First-principles data

(0001) face of ruthenium with 25% of its hcp hollows filled by oxygen in a 2×2 superstructure, surface Ru atom (bonded to O and 9 Ru, and to C of the adsorbate; 1.1 Å below the adsorbate-free surface's top heavy atom) beside the adsorbed product of the step Pt(MeCp)Me3 → C9H15Pt* + H* (Pt(MeCp)Me3 dissociates at a C-H bond of the ring's methyl), surface coverage 0.99 nm⁻² | r²SCAN ΔSCF on r²SCAN+rVV10 geometries (remark: its lab check passed, but had no case like this; the product may have lower forms) | binding energy of the Ru 3d5/2 photoemission line (zero at the Fermi level, calibrated using one measured line): 280.12 eV | Ru 3d5/2 BE shift from the substrate signal: 0.13 eV | Ru 3d5/2 CLS in the initial-state approximation, relative to the substrate peak: 0.21 eV | final-state contribution to the Ru 3d5/2 core-level shift relative to the substrate peak: -0.08 eV
Si3Ge:Sb (P-4m2, [Sb] = 2.5×10²⁰ cm⁻³, 0.694% of Si sites), ordered alloy, periodic array of neutral dopants, site beside 2 Si and 2 Ge, at the undoped r2SCAN lattice, site symmetry mm2, no spin-orbit coupling | DFT-r2SCAN (remark: the same calculation in HSE06 missed its lab check; another form is close in energy, and other methods may prefer it; the sampled k-points may miss some valleys) | Fermi energy measured from the top of the valence band: 0.794 eV | electron optical mass: 0.432 mₑ | ωp (unscreened): 0.895 eV
electrochemical reduction of [SbF3(OH)3]⁻(aq) to [SbF3(OH)]⁻(aq) + 2 H2O by 2 e⁻ and 2 H⁺ | DLPNO-CCSD(T)/CBS//B3LYP-D4 plus ωB97M-V/SMD solvation with no outer waters (remark: the same calculation in ωB97M-V/SMD missed its lab check; the method's mean absolute error on like measurements is 0.29 V) | standard redox potential (vs. SHE): 0.48 V
HfCp2Me2 adsorbed on Si(100)-(2×1), with one H on each dimer atom, coverage 0.85 per nm², intact | r²SCAN+rVV10 | deformation energy of the surface: 0.01 eV | adsorbate preparation energy: 0.02 eV | interaction energy of the deformed adsorbate and surface: -0.53 eV | nonlocal dispersion contribution to the adsorption energy: -0.45 eV
(101)-oriented α-cristobalite SiO2 with 4.9 × 10¹⁴ single ≡Si-OH groups per cm², ordered monolayer of the aminosilane C16H21NSi (O-H* + R-SiMe2(NMe2) → O-SiMe2R* + HNMe2, R = biphenyl-4-yl), packing density 2.45 molecules/nm², 2 per supercell | BEEF-vdW on rev-vdW-DF2 geometries (remark: not checked against measurements) | per-molecule reaction energy ΔEr (from the uncoated surface and gaseous reactant, ΔEr < 0 favorable): -1.20 eV
β-Ga2O3 in C2/m, O vacancy adjacent to an O vacancy, 3-fold Ga-coordinated O site (mean distance 1.91 Å) and 3-fold Ga-coordinated O site (mean distance 1.87 Å), total magnetic moment 0 μB for q = +2 and 1 μB for q = +1 | DFT-r2SCAN (remark: one charge is never the lowest (negative U); from an extrapolated curve; such values missed their lab check) | reorganisation energy λ for q = +1, starting at the q = +2 equilibrium geometry: 1.15 eV | Huang–Rhys factor on the q = +1 potential energy surface, starting from the q = +2 structure: 51
reaction Sb(SH)3(g) + e⁻ → Sb(SH)2(g) + SH⁻(g) | CCSD(T)//ωB97X-D3(BJ) (remark: not checked against measurements) | thermodynamic threshold energy at 0 K: 0.27 eV
amorphous In-Ga-Zn oxide (In:Ga:Zn = 1:1:2), Zn atom (bonded to 4 O; 3.17 Å from the defect) at interstitial H (charge -1; as H on metal; nearest metals Ga at 1.6 Å, Zn at 1.9 Å, Zn at 2.3 Å, In at 3.0 Å and Zn at 3.2 Å) | LAK on r²SCAN geometries (remark: such values missed their lab check; a learned potential made the glass; usually not the lowest form at this charge; includes a lasting rearrangement of the glass) | ⁶⁷Zn quadrupole coupling C_Q (eQV_zz/h): 22.0 MHz
InAs (F-43m) with Cd on 3.12% of the In sites (5.6×10²⁰ cm⁻³), periodic array of neutral dopants, at the undoped r2SCAN+rVV10 lattice, no spin-orbit coupling | LAK on r²SCAN geometries (remark: the same calculation in HSE06 missed its lab check) | calculated change in Eg with doping (host-like valence edge to host-like conduction edge): -0.010 eV
TiSb2 in I4/mcm, r2SCAN-relaxed structure | PBEsol + Boltzmann transport with a constant mean free path (remark: not checked against measurements) | transverse Lorentz-force magnetoresistance Δρ/ρ (mean over three axes, B × MFP = 100 T nm): 3.5 % | transverse Lorentz-force magnetoresistance Δρ/ρ (mean over three axes, B × MFP = 1000 T nm): 110 % | longitudinal orbital MR (three-axis average, field × mean free path = 100 T nm): 2.6 % | longitudinal orbital MR (three-axis average, field × mean free path = 1000 T nm): 41 %
ZnS in F-43m, intrinsic stacking fault (ISF) on (111), 2% biaxial compressive strain in the plane, periodic repeat of 44 Å | HSE06 on r²SCAN geometries (remark: not checked against measurements) | calculated band gap of the perfect crystal: 3.410 eV
gaseous Al(CH3)2Br, 10 Pa in N2 diluent (100 Pa) | unimolecular rate theory on ωB97M-V//PBE0-D3(BJ) (remark: this method missed its lab check on main-group rates) | upper-limit log10 k_tot (k_tot in s⁻¹), single-step unimolecular dissociation, all channels, 100 °C: -31.5 | upper-limit log10 k_tot (k_tot in s⁻¹), single-step unimolecular dissociation, all channels, 200 °C: -21.1 | upper-limit log10 k_tot (k_tot in s⁻¹), single-step unimolecular dissociation, all channels, 300 °C: -14.2 | upper-limit log10 k_tot (k_tot in s⁻¹), single-step unimolecular dissociation, all channels, 400 °C: -9.5 | temperature where the upper bound to the summed rate of one-step unimolecular decomposition pathways equals 0.01 s⁻¹: 655 °C
Pd in Fm-3m, slip by 1/6[11-2] on (111), under 2% compressive biaxial strain in the plane | DFT-r2SCAN | slip vector magnitude: 1.564 Å
polar orthorhombic (Pca21) HfO2 with Si on 6.25% of the cation sites, (001) film at -2% biaxial strain, one quasi-random Hf30Si2O64 cell, uniform polarization reversal with oxygen crossing the cation planes, through Pbcm | r²SCAN+rVV10 | cell volume per cation at the saddle point: 31.70 Å^3 | calculated band gap Eg (at the transition state): 4.58 eV
the reaction C2H4* → 2 CH2* on Ir(111) | rev-vdW-DF2 | C···C distance in the TS, breaking bond: 2.07 Å | imaginary frequency of the transition state (magnitude, rigid slab): 438 cm⁻¹ | net Bader charge of the adsorbate at the transition state: -0.18 e | E_ZPE(TS) − E_ZPE(IS): -0.09 eV
gas-phase dissociation GaMe(SMe)⁺ → GaMe⁺ + SMe | ωB97M-V//ωB97X-D3(BJ) (remark: not checked against measurements) | D(0 K): 3.19 eV
SiH(NMe2)3 adsorbed on hydroxylated monoclinic HfO2(-111), with 2.3 terminal OH and 2.3 bridging OH per nm², molecular adsorption, coverage 0.76 nm⁻² | HSE06-D3//r²SCAN+rVV10 (remark: not checked against measurements) | ΔE_ads (negative means binding): -1.45 eV
TS2 for Ge–Si bond cleavage in GeH2(OH)-SiH3 (SiGe cluster model) by aqueous OH⁻, 3 further explicit waters, etchant at 1 mol/L, associative path; at this point: Ge-Si breaks | B3LYP-D4/C-PCM | internuclear distance of the scissile Ge–Si bond to the leaving group: 3.147 Å | abs(ν_imag): 109 cm⁻¹
2H-MoS2 (P63/mmc) with As on 6.25% of the S sites (2.3×10²¹ cm⁻³), bulk layered crystal, periodic array of neutral dopants, at the undoped r2SCAN+rVV10 lattice, no spin-orbit coupling | r²SCAN on r²SCAN+rVV10 geometries (remark: the same calculation in HSE06 missed its lab check) | optical hole mass with EF shifted rigidly in the undoped host bands to give the same hole count: 0.963 mₑ | unscreened plasma energy Ep for an equal density of holes in the frozen band structure of the undoped crystal: 1.82 eV
layered hexagonal (held flat) Zn0.67Mg0.33O with Ti on 2.08% of the cation sites and compensating vacancies on 2.08% of the cation sites, stress-free, one quasi-random Zn30Mg16TiO48 cell | r²SCAN+rVV10 (remark: not checked against measurements) | cell length a: 3.440 Å | unit-cell parameter c: 4.330 Å
Me2AlCl on Ge(111) whose top Ge atoms each carry one Cl, molecular adsorption, coverage 0.80 nm⁻² | ωB97M-V//r²SCAN+rVV10 (remark: not checked against measurements; counts from the monomer, though the vapour can be largely dimers) | ΔE_ads (negative means binding): -0.41 eV
gas-phase reaction Ru(C6H6)(tmm) → Ru(C6H6) + tmm, tmm: trimethylenemethane | ωB97M(2)//PBE0-D3(BJ) (remark: not checked against measurements; far from the other functionals; a species has a lower, rearranged form) | enthalpy of reaction at 298 K: 547.7 kJ mol⁻¹
clean CoSi2(111) with the surface stacking sequence Si/Co/Si, surface Co atom (bonded to H and 7 Si; 0.6 Å below the adsorbate-free surface's top heavy atom) beside reacted HBr (split into Br (on Co and Si) and H (on Co)), surface coverage 0.91 nm⁻² | PBEsol ΔSCF on r²SCAN+rVV10 geometries (remark: its lab check passed, but had no case like this; its calibration, in a metal, may not carry over; other products may be lower) | binding energy of the Co 2p3/2 photoemission line (zero at the Fermi level, calibrated using one measured line): 778.58 eV
amorphous In-Zn-O with In:Zn = 5:1, In atom (bonded to 6 O; 3.54 Å from the defect) at an O vacancy (charge +2; the missing O was bonded to 4 In; nearest metals In at 2.1 Å, In at 2.2 Å, In at 2.3 Å, In at 2.3 Å and In at 3.4 Å) | DFT-r2SCAN (remark: such values missed their lab check, which had only other elements; a learned potential made the glass; includes a lasting rearrangement of the glass) | ¹¹⁵In NMR quadrupolar coupling parameter C_Q: 170 MHz | EFG asymmetry parameter η: 0.71
gaseous Ni(C2H5)Cp | PW6B95-D3(BJ)//ωB97X-D3(BJ) | spin-state energy of the triplet with respect to the singlet: 7.5 kJ mol⁻¹
a shorted capacitor of wurtzite AlN (0001) between Al(111) electrodes, 8 cation planes thick, fcc Al strained to fit the film, abrupt single-domain model, polarized from bottom to top, with one N moved from the film's outermost layer into the electrode at the bottom interface, one per 58 Å², neutral cell | PBEsol on r²SCAN+rVV10 geometries (remark: not checked against measurements; an electrode reconstructed) | ΔE for N transfer (film → electrode): 1.53 eV
dissociation of I from adsorbed SiI2OC(CH3)(CHC(CH3)(O)), leaving SiIOC(CH3)(CHC(CH3)(O))* with I* also adsorbed, on the Si-terminated (111) facet of NiSi2 | rev-vdW-DF2 (remark: this method missed its lab check) | forward barrier Ea,fwd, referenced to the adsorbed reactant: 0.52 eV
MgF2(110), ligand transfer F* + Si(CH3)4 → CH3* + SiF(CH3)3, which hands CH3 to a top Mg atom (originally bonded to 5 F), 1.58 nm² cell | transition-state theory on HSE06-D3(BJ)//r²SCAN+rVV10 (remark: r2SCAN+rVV10 missed its lab check on barriers) | log10 of the first-order rate constant in s⁻¹ for reaction of the adsorbed reactant at 150 °C: -17.2 | log10 of the first-order rate constant in s⁻¹ for reaction of the adsorbed reactant at 250 °C: -11.4 | log10 of the first-order rate constant in s⁻¹ for reaction of the adsorbed reactant at 350 °C: -7.4
wurtzite Al0.75Sc0.25N with Hf on 8.33% of the cation sites and C on 8.33% of the anion sites, stress-free, one quasi-random Al32Sc12Hf4C4N44 cell | DFT (LDA) (remark: not checked against measurements) | cell length a: 3.275 Å | unit-cell parameter c: 4.880 Å
amorphous In-Ga-O with In:Ga = 1:1, Ga atom (bonded to 5 O; to 4 O without the defect; 3.46 Å from the defect) at an O vacancy (charge +2; the missing O was bonded to 3 In; nearest metals In at 1.9 Å, In at 2.3 Å, In at 2.4 Å, In at 3.1 Å and Ga at 3.2 Å) | HSE06 on r²SCAN geometries (remark: such values missed their lab check; a learned potential made the glass; the sign means little, as η is near 1) | ⁷¹Ga quadrupolar coupling constant C_Q: 22.4 MHz
gas-phase dissociative electron attachment e⁻ + SiH3(OMe) → SiH2(OMe)⁻ + H | ωB97M-V//ωB97X-D3(BJ) (remark: not checked against measurements) | thermodynamic threshold energy at 0 K: 2.56 eV
In2O3 with an amorphous structure, O atom (bonded to 4 In; 3.40 Å from the defect) at interstitial H (charge +1; as a hydroxyl; nearest metals In at 2.6 Å, In at 2.6 Å, In at 2.8 Å, In at 2.8 Å and In at 3.5 Å) | HSE06 on r²SCAN geometries (remark: such values missed their lab check; a learned potential made the glass) | NQCC C_Q for ¹⁷O: -2.36 MHz